Simulation summary

1. Y2ZrFe9 (R-3m, rhombohedral): r2SCAN meta-GGA DOS at the Fermi level 0.61 per eV per atom
2. ZrZn4 (Fm-3m, cubic): r2SCAN meta-GGA DOS at the Fermi level 0.23 per eV per atom
3. La8RhGa2 (C2/m, monoclinic): r2SCAN meta-GGA DOS at the Fermi level 0.85 per eV per atom
4. Sc3CoAs2 (Pnma, orthorhombic): r2SCAN meta-GGA DOS at the Fermi level 0.33 per eV per atom
5. MnPt2Te6 (C2/m): r2SCAN+rVV10 DOS at the Fermi level 0.28 per eV per atom
6. ScPtAu2 (P4mm): r2SCAN meta-GGA DOS at the Fermi level 0.26 per eV per atom
7. Sr3Cu2Al9 (Immm, orthorhombic): r2SCAN meta-GGA DOS at the Fermi level 0.36 per eV per atom
8. Eu2BN2Cl (R-3m, rhombohedral): r2SCAN meta-GGA DOS at the Fermi level 0.043 per eV per atom